Al→Rh substitution (Al in place of Rh) at the Σ3 (111)[1-10] symmetric tilt GB in CsCl-structure RhAl, most stable site, one antisite atom per 0.61 nm² by r2SCAN => minimum Al-Rh separation at the Al antisite 2.44 Å, nearest-neighbour Al-Al distance of the antisite atom 2.67 Å, site volume of the Al antisite atom by Voronoi analysis 14.7 Å3
S at the (221)[1-10] Σ9 STGB of fcc Cu, 1.3 solute atoms per nm² by RPBE (remark: the same calculation in r2SCAN missed its lab check) => ΔE_seg of the lowest-energy segregation site vs. the most stable bulk Cu site (negative = favourable) -0.60 eV